compound	space group	theory	result
zinc scandium gallium oxide ZnScGaO<sub>4</sub>	Imma	r2SCAN meta-GGA	average Bader charge of Zn 1.34 e; average Bader charge of Sc 2.09 e; average Bader charge of Ga 1.97 e; average Bader charge of O -1.35 e
Sc5ZrAl6	Immm	r2SCAN meta-GGA	main component V<sub>zz</sub> of the EFG tensor at Zr 0.32 ×10²¹ V/m²; quadrupole asymmetry parameter for zirconium 0.49; Zr quadrupolar coupling constant C<sub>Q</sub> (absolute value) 1.36 MHz; highest nuclear quadrupole resonance frequency of zirconium 0.391 MHz
C<sub>8</sub>H<sub>9</sub>BrO<sub>2</sub>	Pnma	r²SCAN+rVV10	hole effective mass along c 1.8 m_0; hole effective mass along [100] 2.7 m_0; m<sub>h</sub>* along b 7.9 m_0
Rh-Sn compound Rh<sub>2</sub>Sn<sub>3</sub>	P6<sub>3</sub>/mmc	r2SCAN meta-GGA	ΔH<sub>f</sub> -0.40 eV per atom
Zn<sub>2</sub>SnSiAs<sub>4</sub>	I-42m	r2SCAN meta-GGA	per-atom electron population of the occupied As(4s) states 1.7; DOS-weighted average of E − E<sub>VBM</sub> over occupied As 4s states -11.04 eV; per-atom electron population of the occupied As(4p) states 4.0; DOS-weighted average of E − E<sub>VBM</sub> over occupied As 4p states -3.02 eV
Ti-Mo-In compound Ti<sub>3</sub>MoIn<sub>2</sub>	Cmmm	r2SCAN meta-GGA	bare Drude plasma energy 1.75 eV; unscreened plasma energy (minimum over polarisation directions) 1.64 eV; lowest volume plasmon energy E<sub>p</sub> 14.48 eV; solar absorptance α<sub>s</sub> (opaque) 45 %; fraction of daylight transmitted by a 10-nm-thick film 17 %; bandwidth of hyperbolic dispersion 0.00 eV
potassium gadolinium niobium oxide KGd<sub>2</sub>NbO<sub>6</sub>	C2/m	r2SCAN meta-GGA	per-atom electron population of the occupied K(3p) states 5.9; DOS-weighted average of E − E<sub>VBM</sub> over occupied K 3p states -12.00 eV; per-atom electron population of the occupied Gd(5d) states 1.2; DOS-weighted average of E − E<sub>VBM</sub> over occupied Gd 5d states -2.53 eV; per-atom electron population of the occupied Gd(4f) states 7.1; DOS-weighted average of E − E<sub>VBM</sub> over occupied Gd 4f states -2.25 eV
manganese chromium titanium oxide MnCrTiO<sub>6</sub>	P4<sub>2</sub>nm	r²SCAN+U	ΔH<sub>f</sub> -2.37 eV per atom